| compound | symmetry | system | theory | plasma frequency of the conduction electrons [eV] |
|---|---|---|---|---|
| Hf5Al2C3 | R-3m | - | r²SCAN, from the optical spectrum | 3.88 |
| scandium titanium nitride Sc3Ti2N4 | #164 | wavelength: 500, thickness: 10 | r²SCAN, from the optical spectrum | 2.92 |
| PrCu2Sn2 intermetallic | #129 | wavelength: 500, thickness: 10 | r²SCAN, from the optical spectrum | 4.59 |
| PaPt2Al intermetallic | #194 | - | r²SCAN, from the optical spectrum | 3.55 |
| silver telluride Ag2Te3 | #43 | - | r²SCAN+rVV10, from the optical spectrum | 2.87 |
| Pu2ZnGa3 | P63/mmc | - | r²SCAN, from the optical spectrum | 3.70 |
| ZnAl5O8 | F-43m | wavelength: 633, thickness: 10 | PBEsol, from the optical spectrum | 3.01 |
| HfZrN | Pmn21 | - | r²SCAN, from the optical spectrum | 3.84 |
| Ca3ZnSi2 | Pnma | - | r²SCAN, from the optical spectrum | 1.65 |
| molybdenum germanide Mo5Ge3 | #140 | wavelength: 250, thickness: 10 | PBEsol, from the optical spectrum | 3.12 |
| ErCu4Cd intermetallic | #216 | - | r²SCAN, from the optical spectrum | 4.80 |
| MnCuSb2 | P-3m1 | - | r²SCAN, from the optical spectrum | 4.74 |
| Hf2NbIn intermetallic | #63 | - | r²SCAN+rVV10, from the optical spectrum | 2.95 |
| lanthanum indium oxide La4In2O | #139 | - | r²SCAN, from the optical spectrum | 1.59 |
| yttrium zinc telluride Y4ZnTe3 | #221 | - | r²SCAN+rVV10, from the optical spectrum | 2.76 |
| Y3Bi2Te | P-3m1 | - | r²SCAN+rVV10, from the optical spectrum | 3.66 |